Calculated properties

Crystal  Case  Theory  Remark  Fermi energy relative to the Si VBM at which charge states +1 and 0 are equally stable [eV]  Fermi energy relative to the Si VBM at which charge states +1 and -1 are equally stable [eV]
O₂Si-back-bonded Si dangling bond near the SiO<sub>2</sub>/Si(001) interface of model 2  within non-crystalline SiO<sub>2</sub>, 0.9 Å from interface no. 1  TASK  one site in one model; one charge is only metastable; the defect moves or rebonds away from this site; a nearby site is lower; a lower state of another sort isn't counted; the same calculation in HSE06 missed its lab check  1.69  1.45